{"formula": "SrRhHgH", "sg": "P-6m2", "xc": "r²SCAN", "crystallographic density Dx [g cm⁻³]": 8.82, "formation energy with respect to competing phases [meV/atom]": 49, "cohesion energy [eV atom⁻¹]": 2.96, "density of states at the Fermi level [per eV per atom]": 0.30}
{"formula": "tetragonal vanadium iron hydride (V3Fe3H)", "sg": "P4/mmm, No. 123", "xc": "r²SCAN", "crystallographic density Dx [g cm⁻³]": 6.87, "formation energy with respect to competing phases [meV/atom]": 48, "cohesion energy [eV atom⁻¹]": 4.45, "density of states at the Fermi level [per eV per atom]": 0.42}
{"formula": "Li3Fe2O5", "sg": "C2/m", "xc": "r2SCAN+U", "crystallographic density Dx [g cm⁻³]": 4.11, "formation energy with respect to competing phases [meV/atom]": 8}
{"formula": "tetragonal lanthanum ruthenium arsenide (LaRu2As2)", "sg": "I4/mmm, No. 139", "xc": "r2SCAN+rVV10", "crystallographic density Dx [g cm⁻³]": 8.67, "formation energy with respect to competing phases [meV/atom]": 6, "cohesion energy [eV atom⁻¹]": 5.62, "density of states at the Fermi level [per eV per atom]": 0.45}
{"formula": "tetragonal Pd5GaSn2 intermetallic", "sg": "I4/mcm, No. 140", "xc": "r²SCAN", "crystallographic density Dx [g cm⁻³]": 10.51, "formation energy with respect to competing phases [meV/atom]": 39, "cohesion energy [eV atom⁻¹]": 4.26, "density of states at the Fermi level [per eV per atom]": 0.26}
{"formula": "cubic potassium barium cobalt fluoride (KBaCoF6)", "sg": "F-43m, No. 216", "xc": "r2SCAN+U", "crystallographic density Dx [g cm⁻³]": 4.50, "formation energy with respect to competing phases [meV/atom]": -10}
{"formula": "half-Heusler ScNiBi", "xc": "r²SCAN", "crystallographic density Dx [g cm⁻³]": 8.67, "formation energy with respect to competing phases [meV/atom]": -142, "cohesion energy [eV atom⁻¹]": 4.36}
{"formula": "monoclinic Li2Al2SiS6", "sg": "Cc, No. 9", "xc": "r²SCAN", "crystallographic density Dx [g cm⁻³]": 2.08, "formation energy with respect to competing phases [meV/atom]": 22, "cohesion energy [eV atom⁻¹]": 4.23}
{"formula": "rhombohedral cesium potassium zinc antimonide (Cs2K2ZnSb2)", "sg": "R-3m, No. 166", "xc": "r2SCAN+rVV10", "crystallographic density Dx [g cm⁻³]": 3.37, "formation energy with respect to competing phases [meV/atom]": 4, "cohesion energy [eV atom⁻¹]": 2.08}
{"formula": "La2CH2", "sg": "P-3m1", "xc": "r²SCAN", "crystallographic density Dx [g cm⁻³]": 5.46, "cohesion energy [eV atom⁻¹]": 4.49, "density of states at the Fermi level [per eV per atom]": 0.07}
{"formula": "rhombohedral lithium hafnium iodide (Li2HfI6)", "sg": "R-3, No. 148", "xc": "r2SCAN+rVV10", "crystallographic density Dx [g cm⁻³]": 5.20, "formation energy with respect to competing phases [meV/atom]": -26, "cohesion energy [eV atom⁻¹]": 3.27}
{"formula": "PbZrF6", "sg": "P2/c", "xc": "r2SCAN+rVV10", "crystallographic density Dx [g cm⁻³]": 6.41, "formation energy with respect to competing phases [meV/atom]": -7, "cohesion energy [eV atom⁻¹]": 5.36, "measured": "PbZrF6 (Cmme): density = 5.9 g/cm³"}